DFT results

Compound; Symmetry; Case; Theory; Result
Ta2O5; Cmmm; at 3 GPa; HSE; "first-shell Ta bond distance (max.) 2.189 Å; ΔV/V -1.203 %"
weberite-type La3TaO7; Cmcm; -; r²SCAN; first-shell Ta bond distance (max.) 2.001 Å
Li2TaNbO6; Amm2; -; r²SCAN; first-shell Ta bond distance (max.) 1.975 Å